First-principles data

According to HSE06+D3(BJ), Sb substituting for Te (next to 3 Ta) in Hf2TaS4Te2 [P3m1] (1 in 8) has an average DOS within approximately ±0.4 eV of the Fermi level of 0.276 states/eV per atom.

According to r²SCAN, B substituting for N (next to 1 Hf and 5 Zr) in Hf3Zr2N5 [I4/mmm] (1 in 25) has an average DOS within approximately ±0.4 eV of the Fermi level of 0.308 states/eV per atom.